* the gas-phase dissociative ionization e⁻ + TiH2F2 → TiH2F + F⁺ + 2 e⁻: r²SCAN-D4//ωB97X-D3(BJ) (remark: not checked against measurements) thermochemical threshold energy at 0 K 23.88 eV